DFT results

Compound & Space group & Functional & Result \\
\hline
triclinic Cu2 Mg1 O8 P2 & P1, #1 & r2SCAN shifted to the HSE06 gap & refractive index n (λ → ∞) 1.74; electronic dielectric constant 3.04; 589 nm refractive index 1.78; birefringence Δn at long wavelengths 0.122; double refraction for 589 nm light 0.144; Abbe number 28 \\
monoclinic Bi1 Ca1 F1 O2 & P2$_1$/m, #11 & r2SCAN shifted to the HSE06 gap & refractive index n (λ → ∞) 1.96; electronic dielectric constant 3.84; 589 nm refractive index 2.03; birefringence Δn at long wavelengths 0.102; double refraction for 589 nm light 0.120; Abbe number 19 \\
orthorhombic K1 O4 Pb1 Rh1 & Imma, #74 & r2SCAN shifted to the HSE06 gap & refractive index n (λ → ∞) 2.88; electronic dielectric constant 8.29; 589 nm refractive index 3.61; birefringence Δn at long wavelengths 0.442; double refraction for 589 nm light 0.714; direct absorption onset at α = 1 μm⁻¹ 1.62 eV \\
tetragonal O6 Rh2 U1 & P4$_2$/mnm, #136 & r2SCAN shifted to the HSE06 gap & refractive index n (λ → ∞) 2.79; electronic dielectric constant 7.81; 589 nm refractive index 3.14; birefringence Δn at long wavelengths 0.057; double refraction for 589 nm light 0.010; direct absorption onset at α = 1 μm⁻¹ 2.25 eV \\
tetragonal Ag1 Mg2 S4 Tl1 & I$\bar{4}$2m, #121 & r2SCAN shifted to the HSE06 gap & refractive index n (λ → ∞) 2.36; electronic dielectric constant 5.58; 589 nm refractive index 2.75; birefringence Δn at long wavelengths 0.034; double refraction for 589 nm light 0.183; direct absorption onset at α = 1 μm⁻¹ 2.06 eV \\
triclinic Mn1 O24 P6 Sb2 Ti3 & P1, #1 & r2SCAN+U shifted to the HSE06 gap & refractive index n (λ → ∞) 1.85; electronic dielectric constant 3.41; 589 nm refractive index 1.80; birefringence Δn at long wavelengths 0.144; double refraction for 589 nm light 0.119; direct absorption onset at α = 1 μm⁻¹ 1.44 eV \\
orthorhombic As3 K4 & Cmcm, #63 & r2SCAN+rVV10 shifted to the HSE06 gap & refractive index n (λ → ∞) 2.97; electronic dielectric constant 8.82; 589 nm refractive index 1.86; birefringence Δn at long wavelengths 1.108; double refraction for 589 nm light 1.394; direct absorption onset at α = 1 μm⁻¹ 0.82 eV \\
trigonal P1 Pb1 Rb1 & P3m1, #156 & r2SCAN+rVV10 shifted to the HSE06 gap & refractive index n (λ → ∞) 3.09; electronic dielectric constant 9.54; 589 nm refractive index 3.50; birefringence Δn at long wavelengths 0.362; double refraction for 589 nm light 1.062; direct absorption onset at α = 1 μm⁻¹ 0.99 eV \\